DFT results

Task: estimate the r2SCAN result for hexagonal OsHfGe in P-62m.
Answer: ρ_calc 15.00 g cm⁻³, ΔE vs. competing phases 26 meV per atom, cohesion energy 6.76 eV atom⁻¹ and DOS(EF) 0.39 per eV per atom

Task: estimate the r2SCAN+rVV10 result for orthorhombic Pd3Nb2Se8 in Pbam.
Answer: G-modulus 20 GPa and elastic modulus (E) 51 GPa

Task: estimate the r2SCAN+rVV10 result for trigonal BiCdAs in P3m1.
Answer: mean atomic volume 25.9 Å³ per atom

Task: estimate the r2SCAN+rVV10 result for tetragonal Cu5S4 in I-42m.
Answer: G-modulus 29 GPa and elastic modulus (E) 79 GPa

Task: estimate the HSEsol result for triclinic Cd8Hg3GeS12 in P1.
Answer: net magnetization 0.00 μ_B/atom

Task: estimate the r2SCAN+rVV10 result for hexagonal ZnNiLa in P-62m.
Answer: ρ_calc 7.50 g cm⁻³, ΔE vs. competing phases 8 meV per atom, cohesion energy 3.95 eV atom⁻¹ and DOS(EF) 0.70 per eV per atom

Q: What does the study of adsorption in HSE06 (starting from r2SCAN's structures) give for a (110)-oriented surface of chalcopyrite CdSiAs2?
A: The energy of hydrogen adsorption with the Heyd–Scuseria–Ernzerhof (HSE06) functional is 0.01 eV.

Task: estimate the r2SCAN result for SrCoRuO5 in C2/c.
Answer: ρ_calc 5.30 g cm⁻³, ΔE vs. competing phases 41 meV per atom and cohesion energy 5.12 eV atom⁻¹

Q: What does r2SCAN give for orthorhombic Pd2Co in Immm?
A: The G-modulus is 60 GPa and the elastic modulus (E) is 160 GPa.

Task: estimate the r2SCAN+rVV10 result for tetragonal Ta4GeB in P4/mcc.
Answer: mean atomic volume 15.0 Å³ per atom

Q: What does derived from a search for surface states (r2SCAN) give for rhombohedral Al4C3 in R-3m?
A: The semi-local surface gap normalised to the bulk value, Eg,surf/Eg,bulk is 94 %.

Task: estimate the r2SCAN+rVV10 result for monoclinic Sc5SbSe5 in C2/m.
Answer: formation enthalpy -1.78 eV atom⁻¹

Q: What does r2SCAN give for a (0001)-oriented surface of hexagonal Ga3Hf2C4 in P6_3/mmc?
A: The surface energy σ is 0.70 J m-2.

Task: estimate the r2SCAN result for a dilute Nb impurity in tetragonal V5SiC2 in I4/mcm.
Answer: Nb solution enthalpy 0.15 eV, enthalpy of solution of Nb at saturation 0.72 eV and misfit volume of Nb 5.0 Å^3

Task: estimate the r2SCANh result for triclinic Bi6LuLa17O36 in P1.
Answer: formation enthalpy -3.06 eV atom⁻¹

Task: estimate the the study of a defect (r2SCAN+rVV10, against HSE06's band edges) result for the Ag_i defect in monoclinic HgAg2GeTe2S2 in C2.
Answer: energy of formation of the defect with the Fermi energy at the gap centre, in the growth limit that favours it 0.56 eV and energy to form the interstitial from its elemental reservoir at a mid-gap Fermi level 0.56 eV